Simulation summary

crystal  case  theory  remark  C_Q (e²qQ/h) of ⁷¹Ga [MHz]
amorphous InGaZnO4 of low density (4.75 g/cm³)  Ga atom (bonded to 4 O; 3.91 Å from the defect) at an O vacancy holding two H (charge 0; as two H on metals; the missing O was bonded to 2 In and 1 Ga; nearest metals Ga at 1.7 Å, In at 2.0 Å, In at 2.4 Å, Ga at 3.3 Å and Zn at 3.8 Å)  HSE06 on r2SCAN geometries  such values missed their lab check; a learned potential made the glass  22.5